Simulation summary

Si0.5Ge0.5(100)-(2×1), with one Cl on each dimer atom, etch step Cl2(g) → Cl (held as an anion, near the surface but with no covalent bond to it) + Cl (on the site's own Ge and its neighbour Si), with the surface's Ge-Si (the named bond) parted (the first reaction of Cl2 near the Ge-Si dimer bond of (*Si)2(*SiCl)GeCl), at a site where one Si atom starts bonded to Cl at 2.04, Ge at 2.38, Ge at 2.39, Ge at 2.46 Å, 1.22 nm² cell by r²SCAN+rVV10 (remark: one random arrangement of the alloy) → Cl-Cl distance at the transition state (a bond that the reaction breaks) 2.11 Å, lower bound on the transition state's imaginary frequency 78 cm-1
Si(100)-(2×1), with one Cl on each dimer atom, etch step Cl2(g) → Cl (near the surface, with no covalent bond to it) + Cl (on a further Si), with none of the surface's bonds parted (the first reaction of Cl2 near the Si-Ge back bond of (*Ge)SiCl3; once the site has reacted with 2 Cl2; Ge in place of three of the site's Si neighbours), 1.18 nm² cell by r²SCAN+rVV10 (remark: includes the strain of a crowded layer) → Cl-Cl distance at the transition state (a bond that the reaction breaks) 2.55 Å, lower bound on the transition state's imaginary frequency 137 cm-1